With r²SCAN+rVV10, we obtain for perovskite SrTiO3 with 1 Ba for Sr and 1 Zr for Ti in 8 formula units (one quasi-random cell, stress-free) (remark: not checked against measurements) an energy measured from the phase-separated perovskites 0.875 SrTiO3 + 0.125 BaZrO3 of 82.3 meV per formula unit.